DFT results

* H interstitial defect in the vicinity of the orthorhombic HfO2(100)/a-SiO2 interface, 0.9 Å from interface 1 in a-SiO2, bonded to 1 O for q = +1 and to 1 Si for q = -1: HISS (remark: one site in one model; shallow levels aren't counted) stable charge state (EF at VBM of orthorhombic HfO2) 1 e, lowest-formation-energy charge state at the CBM of orthorhombic HfO2 -1 e